Calculated properties

## Mg2CdO3 (space group C2/m), (100) surface, 6.6 Å film
revPBE results
calculated E_g: 1.8 eV

## Pb₄SnSe₅(112̄0) surface (space group R3̄m, No. 166), t_film = 8.6 Å
GGA-PBE results
calculated E_g: 0.8 eV